[r2SCAN] Si (Fd-3m), substitutional As on the Si site at the 90° Shockley partial dislocation, Burgers vector 1/6⟨112⟩, line along ⟨110⟩, glide plane (111), core structure: glide set, with the double-period reconstruction, one defect per 15.4 Å of line: shortest bond length of As at the dislocation core in the +1 charge state = 2.36 Å, Loewdin partial charge of the arsenic atom at the dislocation core, for overall defect charge +1 = 0.06 e, distance of the lowest-energy site from the dislocation core centre, charge state +1 = 4.2 Å, excess Voronoi cell volume in the defect-free core at its preferred segregation site (charge state +1) = -5.9 %
[ωB97M-V//r2SCAN+rVV10 with a CCSD(T) cluster correction] SiO2(101) (α-cristobalite, 4.9 NH2/nm²), reaction N-H* + AlCl3 → N-AlCl2* + HCl (first ligand exchange), A = 1.63 nm² per surface cell (remark: not checked against measurements; the surface is metastable, as it has a lower form): pre-reaction adsorption energy, negative when bound = -2.30 eV, E(separated products) − E(separated reactants) = -0.93 eV, energy of reaction from isolated reactants to adsorbed products, before any product desorbs = -1.31 eV, E_des (product) = 0.37 eV
[RPBE ΔSCF on r2SCAN+rVV10 geometries] Ru(0001) surface with a 1/4 ML p(2×2) oxygen adlayer in hcp hollow sites, C atom (in C8H13Pt; bonded to 3 H and Pt; one of 2 alike) of the adsorbed product of the step Pt(MeCp)Me3 → Pt(MeCp)Me2* + Me*, at a coverage of 0.99/nm² (remark: its lab check passed, but had no case like this; the product may have lower forms): C 1s core-level binding energy relative to E_F (calibrated against one experimental peak) = 283.69 eV
[HSE06 on r2SCAN geometries] low-density a-InGaZnO4 (ρ = 4.75 g/cm³), Ga atom (bonded to 4 O; 2.93 Å from the defect) at interstitial H (charge -1; as a hydroxyl; nearest metals In at 2.5 Å, Zn at 2.5 Å, In at 2.8 Å, Ga at 2.9 Å and In at 3.0 Å) (remark: such values missed their lab check; a learned potential made the glass; metals trap two of the electrons, and in HSE06 such forms are almost never as stable as charge +1): C_Q (e²qQ/h) of ⁷¹Ga = 12.7 MHz
[HSE06 on r2SCAN geometries] amorphous InZnO_x (In/Zn = 1/1), In atom (bonded to 5 O; 3.23 Å from the defect) at an O vacancy holding two H (charge +2; as one H on metal and a hydroxyl; the missing O was bonded to 2 In and 1 Zn; nearest metals Zn at 1.9 Å, In at 2.0 Å, In at 2.3 Å, In at 3.2 Å and In at 3.4 Å) (remark: such values missed their lab check, which had only other elements; a learned potential made the glass; the sign means little, as η is near 1): indium-115 quadrupolar coupling C_Q = 272 MHz
[ωB97M-V/C-PCM//B3LYP-D4 with no outer waters] substitution equilibrium [ZrCl(H2O)7]³⁺ + Cl⁻ ⇄ [ZrCl2(H2O)6]²⁺ + H2O in aqueous medium (remark: the same calculation in ωB97M-V/SMD missed its lab check): log stability constant (log₁₀ K) at 25 °C = 11.8
[RPBE//rev-vdW-DF2] AlBr2 on the (111) surface of molybdenum (remark: the same calculation in rev-vdW-DF2 missed its lab check; some starts fell apart, so it may be short-lived): formation energy, ΔE_form, using solid Al, HBr gas and H2 gas as references = -4.39 eV
[scalar-relativistic ωB97M-V] free pair of neutral scandium and indium atoms, lowest electronic state found, head-on collision, vs. center-of-mass energy (remark: not checked against measurements): classical turning point at 1 eV = 2.239 Å, classical turning point at 3 eV = 2.033 Å, classical turning point at 10 eV = 1.722 Å, classical turning point at 30 eV = 1.427 Å, classical turning point at 100 eV = 1.105 Å, classical turning point at 300 eV = 0.836 Å
[RPBE] Al substituting for Sc at the coincidence interface of Al3Sc(111) with Si-terminated 3C-SiC(111), one antisite atom per 1.16 nm², 4:13 coincidence of surface cells, 13.9° rotation, SiC strained by 4.1% and 4.1% (remark: not checked against measurements; an idealized interface, with no sites tried inside the SiC): segregation energy at the most stable site, relative to a substitutional site in bulk Al3Sc (negative = favorable segregation) = -1.08 eV
[ωB97X-D3(BJ)] transition state for gas-phase ligand exchange between HfF4 and SiH2Cl2 to give HfClF3 and SiH2ClF, singlet pathway: imaginary frequency ν‡ (absolute value) = 163 1/cm, overall charge on the first reactant's atoms by Hirshfeld (stockholder) partitioning = -0.04 e
[r2SCAN+rVV10] substrate-free HfO2 film with a thickness of 6 cation layers, cut parallel to the (010) plane of the polar Pca21 crystal, polar axis along c, 4 H2O adsorbed on each surface per 26 Å² cell (remark: not checked against measurements): average bond length in cation layer 1 from the surface (averaged over both surfaces) = 2.122 Å, average bond length in cation layer 2 from the surface (averaged over both surfaces) = 2.132 Å, average bond length in cation layer 3 from the surface (averaged over both surfaces) = 2.133 Å